DFT results

formula; case; method; remark; result
a-InZnO (In:Zn = 2:1); In atom (bonded to 6 O at 2.05 to 2.38 Å), defect-free, quenched sample 3; LAK on r2SCAN geometries; "such values missed their lab check, which had only other elements; a learned potential made the glass"; indium-115 quadrupolar coupling C_Q 200 MHz
elementary step Si2H6* → SiH3SiH2* + H* on NiSi2(111) (Si termination) with CH2CHCH2 pre-adsorbed at 5.2 per nm²; 1.15 nm² cell; rev-vdW-DF2; "the layer has a lower arrangement that the search missed; the surface itself rearranges; counts from the reactant's rearranged layer; the search may have missed a lower arrangement of the layer"; "length of the breaking Si-H bond in the transition state 3.11 Å; modulus of the imaginary harmonic frequency of the transition structure on a rigid slab 546 cm-1; total net Bader charge of the adsorbed species in the TS geometry -0.67 e; zero-point energy contribution to the forward activation barrier -0.09 eV"